We ran HISS on SnTi<sub>5</sub> in Cmmm and found that its bulk modulus B is 124 GPa. We ran r²SCAN on PbBaGe<sub>2</sub>O<sub>6</sub> in Fm-3m and found that its bulk modulus B is 179 GPa. When RuCo2PdNi4 in P-4m2 is calculated with SevenNet-l3i5 (machine-learned potential), the bulk modulus B is 217 GPa. When Pt in R-3m is calculated with EAM (force field), the bulk modulus B is 268 GPa. Experimentally, Pt (Fm-3m) has a bulk modulus of 278.3 GPa (298 K, isothermal). We ran r²SCAN on Cd<sub>3</sub>Mg<sub>2</sub>S<sub>3</sub>Te<sub>2</sub> in R3m and found that its bulk modulus B is 49 GPa. When Pt<sub>2</sub>Mg in Fd-3m is calculated with MACE-MPA-0 (machine-learned potential), the bulk modulus B is 150 GPa. We ran r²SCAN on Rh2NiAl4 in R-3m and found that its bulk modulus B is 166 GPa. When AlPt<sub>2</sub>Sc<sub>2</sub> in Immm is calculated with r²SCAN, the bulk modulus B is 140 GPa.